The aluminum–vacancy complex (AlGe–VO) in rutile GeO₂ (P4₂/mnm, tetragonal) (charge 0, spin 1/2, about C2v symmetry, nucleus: Ge with 5 O at 1.83 to 1.90 Å, with the most spin, mean of 2 alike) was studied in HSE06 (remark: this charge is never the stable one), where its nuclear quadrupole coupling constant C_Q of ⁷³Ge equals 19.5 MHz, its EFG asymmetry parameter η equals 0.30, its site spin magnetisation (Voronoi-cell integration) equals 0.234 electrons, its N_s↑ − N_s↓ in the atom's PAW sphere equals 0.060 electrons, its PAW-sphere p spin population of the atom equals 0.052 electrons and its d contribution to the site's PAW-sphere spin magnetisation equals 0.013 electrons.